DFT results

Cs2RbYF6 (P-1)
functional: HSE06
calculated Eg (direct): 8.02 eV

Sr2ThHfO6 (R3)
functional: PBE0
calculated Eg (direct): 6.81 eV
mass density: 7.31 g/cm^3
energy above the convex hull of competing phases: 74 meV per atom

MgBe₂BP₂O₈(PO₄) (P1, No. 1)
functional: HSE06
calculated Eg (direct): 7.54 eV
mass density: 2.69 g/cm^3
energy above the convex hull of competing phases: 17 meV per atom

anhydrous cadmium sulfate (Cmcm, No. 63)
functional: r2SCAN
calculated Eg (direct): 4.15 eV

RbCoO₂ (Pna2₁, No. 33)
functional: r²SCAN+U
calculated Eg (direct): 1.72 eV

Pb₂TeCl₂ (P-3m1, No. 164)
functional: HSE06
calculated Eg (direct): 1.99 eV

potassium trithiostannate (C2/m, No. 12)
functional: r2SCAN
calculated Eg (direct): 2.73 eV

SrSnSe₂ (P2₁/m, No. 11)
functional: HSE06
calculated Eg (direct): 0.51 eV

HgFe₂Se₄ (Pc, No. 7)
functional: r²SCAN+rVV10
calculated Eg (direct): 0.63 eV

NaLiSiO₃ (Cc, No. 9)
functional: HSE06
calculated Eg (direct): 6.53 eV
mass density: 2.61 g/cm^3
energy above the convex hull of competing phases: 5 meV per atom

KMgBe3F9 (R3)
functional: HSE06
calculated Eg (direct): 9.53 eV

CeCrOsO₆ (P2₁/c, No. 14)
functional: r²SCAN+U
calculated Eg (direct): 0.90 eV